First-principles data

According to HSE06, an AlNiYb(10-10) slab (space group P-62m) (5.7 Å thick film) has a work function Φ of 2.9 eV.
According to HSE06, a Ba6F2NO3(010) slab (space group C2/m) (11.7 Å thick film) has a work function Φ of 2.4 eV.
According to EV93, the (110) surface of Zr4TiC5 (space group I4/mmm) (9.2 Å film) has a work function Φ of 3.4 eV.
According to r2SCAN+SOC, the (100) surface of LaHf2Ir2 (space group I4/mmm) (6.7 Å film) has a work function Φ of 3.7 eV.
At the HISS level, a (110) film of TaPt5 (about 14 Å thick ({311} on the underlying cubic axes)) shows a work function Φ of 5.4 eV.
According to r2SCAN, a (311) slab of purple plague (Al2Au) (space group Fm-3m) (12.7 Å thick film) has a work function Φ of 4.7 eV.
According to PBEsol, a Ru3ScSn2(10-10) slab (space group P-3m1) (7.8 Å thick film) has a work function Φ of 4.1 eV.
At the LDA level, a (10-10) slab of Al3Hf3Pd2Rh (about 12 Å thick, orientation given in the ordered crystal's axes, with platinum in place of the outermost palladium) shows a work function Φ of 4.3 eV.
According to PBEsol, the (100) surface of Sc2In3 (space group P4/m) (17.7 Å film) has a work function Φ of 3.9 eV.
According to HISS, an AuIn4Pd(101) slab (space group P4/mmm) (14.9 Å thick film) has a work function Φ of 4.1 eV.
At the mBEEF level, a CoPtW(110) slab (space group Imm2) (10.9 Å thick film) shows a work function Φ of 5.3 eV.
According to HISS, a CoTi4(100) slab (space group I4/m) (14.0 Å thick film) has a work function Φ of 3.7 eV.
At the HSE06 level, the (100) surface of W3Mo (space group P4/nmm) (4.7 Å film) shows a work function Φ of 3.8 eV.
At the PBEsol level, an Al3Ni2Pd(101) slab (space group P4/mmm) (5.5 Å thick film) shows a work function Φ of 4.4 eV.
According to r2SCAN+rVV10, a RhRuSnZn(110) slab (space group F-43m) (8.7 Å thick film) has a work function Φ of 4.8 eV.
According to HSE06, a Hf2N7Nb3Zr2(001) slab (space group C2/m) (14.0 Å thick film) has a work function Φ of 2.5 eV.